DFT results

Crystal & Symmetry & Method & Remark & Energy of mixing from HgCN2 and HgCP2 in the P21/c structure [meV/atom] \\
\hline
Hg2C2P3N & P21 & r2SCAN+rVV10 & doubtful: the cell and its end members may not have kept one structure & -92.65 \\
HgCPN & P2_1/m & rVV10 & doubtful: the cell and its end members may not have kept one structure & -213.4 \\